{"compound": "AlN(101̄0) with 1 ML NH₂ atop surface Al and 1 ML H atop surface N (one per site)", "system": "band of the symmetric N-H stretch of weakly hydrogen-bonded NH2 bonded to Al and Hf (one mode per cell) at the reacting site after the step N-H* + Hf(NEtMe)4 → N-Hf(NEtMe)3* + HNEtMe, 0.9 nm² surface cell", "method": "rev-vdW-DF2", "remark": "the product may have lower forms", "ν̃_harm [cm-1]": 3259}